Simulation summary

| Crystal | Symmetry | System | Theory | Remark | Density of states at the Fermi level [states/(eV atom)] |
|---|---|---|---|---|---|
| Ta2N | P-3m1 | free-standing 1.02 nm diameter [0001] nanowire, 30 atoms per repeat, as Ta20N10 | RPBE on rescaled r2SCAN geometries | functionals differ widely on its moments; another spin state competes | 0.695 |
| amorphous Ru30Si45N25 | - | melt-quenched | DFT (PBEsol) | a learned potential made the glass | 0.28 |
| Cu (copper) | Fm-3m | Co randomly substituted for Cu, 2.9 per 100 lattice sites, begun with parallel moments | r2SCAN on PBEsol geometries | a cell was relaxed with other moments than it ended with; this functional tends to overestimate metals' moments | 0.30 |
| Re (rhenium) | P63/mmc | isolated [2-1-10] nanowire with a diameter of 0.74 nm, made, 8 atoms per repeat | r2SCAN meta-GGA | partly reconstructed from the ideal cut | 0.923 |
| W2N | I41/amd | free-standing 0.75 nm thick (101) film, 12 atomic layers, both faces W-terminated and cut 0.94 Å above the next N/W layer | r2SCAN meta-GGA | magnetic here, unlike the bulk, perhaps spuriously; functionals differ widely on its moments; another spin state competes | 0.443 |